Calculated properties

shorted FeCAP made of (001)-oriented Pca21 Hf0.5Zr0.5O2 and Ni(110) electrodes, film thickness 8 cation planes, chemically ordered alloy, face-centered cubic nickel strained in-plane to match the film, atomically sharp interfaces, single-domain state, P measured from cubic fluorite | PBEsol on r2SCAN+rVV10 geometries (remark: not checked against measurements) | out-of-plane electric field Ez inside the film (negative if antiparallel to P): 3.0 MV/cm
O-vacancy defect in a-In-Ga-Zn-O of metal composition In:Ga:Zn = 2:1:2 (atomic), sample-averaged | DD-PBE0 + transition-state theory with r2SCAN prefactors (remark: a learned potential made the glass; not checked against measurements) | log₁₀ D_eff (cm² s⁻¹) at 100 °C, accounting for trapping in charge state 0, with the Fermi level at the conduction-band minimum: -23.1 | log₁₀ D_eff (cm² s⁻¹) at 200 °C, accounting for trapping in charge state 0, with the Fermi level at the conduction-band minimum: -18.5 | log₁₀ D_eff (cm² s⁻¹) at 300 °C, accounting for trapping in charge state 0, with the Fermi level at the conduction-band minimum: -15.4 | log₁₀ D_eff (cm² s⁻¹) at 400 °C, accounting for trapping in charge state 0, with the Fermi level at the conduction-band minimum: -13.3
GaN(0001), with OH on three in four of the top Ga atoms and H2O on the rest, after replacing 1.0 OH per nm² by Cl, 1.05 nm² cell | r2SCAN+rVV10 (remark: the polar slab has an unscreened field; the starting surface has a lower form) | ΔV_vac relative to the unmodified surface, referenced to the bulk-like potential in the slab interior: 0.12 eV
bare TiN(100), reaction [C5H7O2]* + HfCl4 → Cl* + [C5H7O2]HfCl3* at a full inhibitor layer of acetylacetone (enol) (bound by Hacac → C5H7O2* + ½ H2; 3.4 per nm²), less one molecule per cell,, 1.78 nm² cell, gas at 10 Pa | transition-state theory on r2SCAN+rVV10 (remark: not checked against measurements; from a constrained structure, not a true saddle; in the adsorbed product the ligand only bridges to the surface; the product can fall back, so it assumes a further step that takes 1 s; the top may be a constrained point on the way into the layer; with estimated vibrations) | log₁₀ of the net reaction rate per surface site (s⁻¹) at 150 °C, side reactions ignored: 4.1 | log₁₀ of the net reaction rate per surface site (s⁻¹) at 250 °C, side reactions ignored: 1.8 | log₁₀ of the net reaction rate per surface site (s⁻¹) at 350 °C, side reactions ignored: -0.6
Sb-substituted Si3Ge (P-4m2, 2.08% of Ge atoms replaced, dopant density 2.5×10²⁰ cm⁻³), ordered alloy, neutral dopants in a periodic supercell, undoped r2SCAN lattice parameters, without SOC | LAK on r2SCAN geometries (remark: not checked against measurements) | energy of the conduction valley at 0.33 of the way from Γ to Z relative to the band edge (undoped host): 0.156 eV | change on doping in the energy of the conduction valley at 0.33 of the way from Γ to Z relative to the band edge: 0.022 eV
Cu [#225], Cu-site S at the (111) ISF | r²SCAN | Q_Bader(S), site nearest the fault plane: -0.75 e | nearest-neighbour distance of S at the site closest to the fault plane: 2.524 Å | Bader charge on S in the bulk-like region far from the fault: -0.75 e | S nearest-neighbour distance far from the fault plane: 2.557 Å | relaxation volume Ω_rel in the bulk-like region distant from the fault: 4.0 Å3
antiparallel bilayer of WSi2N4 on MoSi2N4 in AbBcBbA BaAcAaB stacking, anion positions in capital letters, lowest plane first, strained to remove the lattice mismatch | HSE06-D3(BJ) on r2SCAN+rVV10 geometries (remark: not checked against measurements) | electrostatic potential difference (vacuum above minus vacuum below): -0.2 mV
aqueous cleavage of the P-O bond of [PH(O)2-OCH2CH3]⁻ by OH⁻, 3 extra explicit H2O, [etchant] = 1 M, associative pathway | B3LYP-D4/C-PCM (remark: this method missed its lab check; continuum solvation is poor at so high a charge) | rise in G at 25 °C evaluated between the same two points as the ωB97M-V barrier: 128.3 kJ mol⁻¹
In-Zn-O in the amorphous phase (In:Zn at. ratio 1:1), O atom (bonded to 3 In; to 3 In and 1 Zn without the defect; 3.32 Å from the defect) at interstitial H (charge -1; as a hydroxyl; nearest metals Zn at 2.2 Å, Zn at 2.4 Å, In at 2.6 Å, In at 2.6 Å and In at 2.7 Å) | HSE06 on r2SCAN geometries (remark: such values missed their lab check; a learned potential made the glass; metals trap two of the electrons, and in HSE06 such forms are almost never as stable as charge +1; includes a lasting rearrangement of the glass) | C_Q(¹⁷O): 5.04 MHz
Na3Hg2 [P42/mnm], r2SCAN structure | r2SCAN+SOC | areal ballistic conductance for transport normal to the (001) plane: 0.293 ×10¹⁵ S/m² | areal ballistic conductance for transport normal to the (100) plane: 0.190 ×10¹⁵ S/m² | areal ballistic conductance for transport normal to the (110) plane: 0.198 ×10¹⁵ S/m² | areal ballistic conductance for transport normal to the (101) plane: 0.266 ×10¹⁵ S/m² | areal ballistic conductance for transport normal to the (111) plane: 0.252 ×10¹⁵ S/m²
one Co atom on free-standing pristine monolayer 1T-ZrS2 | RPBE on r2SCAN+rVV10 geometries (remark: not checked against measurements; assumes that the spin changes freely) | penetration barrier through the sheet from the landing site: 1.98 eV
polar o-phase (Pca21) ZrO2 (010) film with 6 layers of metal ions and vacuum on both sides, clean slab at +1.5% equibiaxial strain, polar axis along [001] | PBEsol on r2SCAN+rVV10 geometries (remark: not checked against measurements) | E_bulk(parent crystal, same strain) − E_bulk(monoclinic P21/c, unstrained): 75.6 meV per cation
the gas-phase dissociation InO2⁺ → InO⁺ (as loosely held pieces) + O | ωB97M-V//ωB97X-D3(BJ) (remark: not checked against measurements; a ground state's spin is unsure; spin-contaminated) | E_diss at 0 K: 1.70 eV
hydroxylated (-111) face of monoclinic-phase HfO2 bearing 2.3 terminal and 2.3 bridging OH groups per square nanometer, C atom (bonded to 4 F) of intact adsorbed CF4, 0.76 nm⁻² coverage | r2SCAN ΔSCF on r2SCAN+rVV10 geometries (remark: its lab check passed, but had no case like this; less sure, as electrons probably drifted into a level that the hole pulls down) | carbon 1s ionisation energy referred to the adsorbate-free surface's vacuum level after calibration against a single measured line: 300.96 eV
In-Zn-O in the amorphous phase (In:Zn at. ratio 1:5), O atom (bonded to 1 In and 3 Zn; 3.27 Å from the defect) at an O vacancy (charge 0; the missing O was bonded to 4 Zn; nearest metals Zn at 1.5 Å, Zn at 1.8 Å, Zn at 2.0 Å, Zn at 2.4 Å and Zn at 3.2 Å) | HSE06 on r2SCAN geometries (remark: such values missed their lab check; a learned potential made the glass) | C_Q(¹⁷O): -1.97 MHz
the gas-phase protolysis Al(CH3)3 + HI → Al(CH3)2I + CH4 | transition-state theory with Eckart tunneling on ωB97M-V//ωB97X-D3(BJ) (remark: this method missed its lab check on rates) | log10 of the bimolecular rate constant in cm³/(molecule·s) at 100 °C (high-pressure limit): -14.7 | log10 of the bimolecular rate constant in cm³/(molecule·s) at 200 °C (high-pressure limit): -14.3 | log10 of the bimolecular rate constant in cm³/(molecule·s) at 300 °C (high-pressure limit): -14.0 | log10 of the bimolecular rate constant in cm³/(molecule·s) at 400 °C (high-pressure limit): -13.7